First-principles data

| Formula | Case | Functional | Remark | Quadrupole coupling C_Q of ⁷¹Ga [MHz] |
|---|---|---|---|---|
| amorphous InGaZnO4 of low density (5.24 g/cm³) | Ga atom (bonded to 4 O; 3.07 Å from the defect) at interstitial H (charge -1; as a hydroxyl; nearest metals In at 2.6 Å, In at 2.6 Å, Ga at 2.7 Å, Ga at 2.8 Å and In at 2.8 Å) | LAK on r²SCAN geometries | such values missed their lab check; a learned potential made the glass; metals trap two of the electrons, and in HSE06 such forms are almost never as stable as charge +1 | 21.0 |